First-principles data

SnGe6C (Cm, No. 8)
functional: r2SCAN+SOC
formation energy per atom: 0.3 eV/atom

Al4N3P (P-43m), +1.5% biaxial strain in the (001) plane
functional: DFT (PBEsol)
E(ε) − E(0): 3.501 meV per atom
average in-plane stress (σ_xx + σ_yy)/2 (tensile > 0): 3.034 GPa

Ca2TiO4 (Pbam, No. 55)
functional: DFT (PBEsol)
softest optical mode frequency at q = 0 (negative if unstable): -218.3 cm-1
mean electronic dielectric constant ε_∞: 4.737
n_avg (long-wavelength limit, mean over directions): 2.176

chalcopyrite ZnSnN2 (I-42d, No. 122)
functional: PET-OMat-S (machine-learned potential)
remark: without LO-TO splitting
highest-frequency Γ mode without LO–TO splitting: 622 cm-1

ordered Ba0.5Ca0.5Te (R-3m, No. 166)
functional: DFT-LDA
remark: doubtful: it includes the strain energy of another functional's geometry
formation energy per atom: -1.7 eV/atom

ordered Mg0.5Zn0.5In2O4 (R3m, No. 160)
functional: vdW-DF-cx
remark: doubtful: it includes the strain energy of another functional's geometry
formation energy per atom: -1.8 eV/atom

MgYPt2 (Fm-3m, No. 225)
functional: DFT (PBEsol)
formation energy per atom: -1.0 eV/atom

NbMoNi4Si6 (Pm, No. 6)
functional: MS-B86bl
remark: doubtful: the cell and its end members may not have kept one structure
mixing enthalpy with respect to R3m MoNi2Si3 and R3m NbNi2Si3: -3.750 meV per atom